First-principles data

- clean AlN(000-1)-2×2 with Al adatoms, reaction Ga(CH3)3(g) → Ga(CH3)2* + CH3* (dissociative adsorption; Ga(CH3)2 goes to the N rest atom and CH3 to the Al adatom) at an adatom and the nearest rest atom (bare Al and bare N), 1.00 nm² cell: r²SCAN+rVV10 new Ga-N bond length in the product 1.88 Å, new C-Al bond length in the product 1.95 Å
- β-Si$_3$N$_4$(0001) surface with 6.0 NH$_2$/nm² and 6.0 NH/nm², reaction N-GaMe2* + NH3 → N-GaMe(NH2)* + CH4 (co-reactant's ligand exchange; following N-H* + GaMe3 → N-GaMe2* + CH4; the grafted Ga is bonded to one N and one NH2 of the surface), 1.50 nm² cell: r²SCAN+rVV10 new Ga-N bond length in the product 1.92 Å, new H-N bond length in the product 1.02 Å